| Crystal | Symmetry | Case | Method | Remark | Result |
|---|---|---|---|---|---|
| orthorhombic Ge<sub>5</sub>Si<sub>4</sub>C | Imm2, no. 44 | point defect Si<sub>Ge</sub><sup>0</sup> (site 2 of 5), 50-atom cell, chemical potentials of the pure elements | LDA | doubtful: it includes the strain energy of another functional's geometry | ΔE<sub>f</sub> 0.01 eV |
| tetragonal Nb<sub>3</sub>Si<sub>2</sub> | P4/mbm, no. 127 | (100) facet, film thickness 6.7 Å | HSE06 | - | work function φ 4.20 eV |
| cubic MgY<sub>2</sub>Ag | Fm-3m, no. 225 | - | BEEF-vdW | - | average DOS within approximately ±0.4 eV of the Fermi level 1.096 states/eV per atom |
| tetragonal Ir<sub>4</sub>Ni<sub>5</sub> | I4/mmm, no. 139 | (110) facet, film thickness 5.5 Å | vdW-DF2 | - | theoretical band gap E<sub>g</sub> 0.00 eV |
| MgGeNb2O8 | Cm | Ti substituting for Nb (site 2 of 2), 1 in 8 | PBEsol | - | maximum spin magnetic moment on a single atom 0.079 μ_B |
| aragonite CaCO3 | Pnma | (001) surface, 4.0 Å film | r²SCAN+D3(BJ) | - | E<sub>vac</sub> − E<sub>VBM</sub> 5.72 eV |
| Y<sub>2</sub>Ge<sub>3</sub>N<sub>4</sub>O<sub>3</sub> | - | (100)-cut slab, film thickness ~8 Å, plane indexed on the ordered lattice, Sb replacing the outermost N atoms | HSE06 | - | E<sub>vac</sub> − E<sub>VBM</sub> 4.42 eV |
| trigonal MgBeZn<sub>2</sub>Te<sub>4</sub> | P3m1, no. 156 | point defect Ga<sub>Zn</sub> (site 1 of 2), on 1 of 8 sublattice sites | r2SCAN | - | unit-cell parameter a 4.305 Å; lattice parameter c 14.29 Å; average nearest-neighbor distance at the 4-coordinate dopant site 2.756 Å; volume change per atom 1.094 % |
| tetragonal NbSn<sub>2</sub> | I4/mmm, no. 139 | (100) facet, film thickness 7.3 Å | PET-MAD-S 1.6 (machine-learned potential) | - | surface energy 1.43 J/m^2 |
| trigonal MgCd<sub>2</sub>Se<sub>2</sub>Te | P3m1, no. 156 | (11-20) facet, film thickness 6.6 Å | r2SCAN | - | surface energy 0.37 J/m^2 |
| hexagonal Mg<sub>2</sub>FeGa<sub>3</sub> | P6<sub>3</sub>/mmc, no. 194 | (10-10) facet, film thickness 13.5 Å | r2SCAN | doubtful | surface energy 0.72 J/m^2 |
| tetragonal TaNb<sub>5</sub>Ir<sub>2</sub> | P-4m2, no. 115 | point defect Nb<sub>Ir</sub><sup>0</sup>, 32-atom supercell | r2SCAN | - | mean outward displacement of first-shell atoms from the defect site 0.021 Å; maximum host-atom displacement Δr<sub>max</sub> 0.027 Å |
| trigonal Mg<sub>3</sub>Y<sub>3</sub>Pt<sub>2</sub>Cu | P31m, no. 157 | point defect V<sub>Pt</sub><sup>0</sup>, 27-atom supercell | HSE06 | - | average DOS within approximately ±0.4 eV of the Fermi level 0.584 states/eV per atom |
| hexagonal SnGe<sub>3</sub> | P-6m2, no. 187 | point defect Ga<sub>Ge</sub> (site 4 of 6), on 1 of 36 sublattice sites | r2SCAN | - | theoretical ε(lowest unoccupied) − ε(highest occupied) 0.000 eV |
| scheelite-type KRuO<sub>4</sub> | - | point defect Cs<sub>K</sub>, on 1 of 4 sublattice sites | PBEsol+DMFT | - | largest persistent d-electron local moment in the paramagnet 0.613 μ_B; maximum short-time (τ = 0) d-shell moment 1.724 μ_B |
| monoclinic In<sub>3</sub>P<sub>2</sub>As | C2, no. 5 | - | r²SCAN+D3(BJ) | - | theoretical direct band gap 0.773 eV |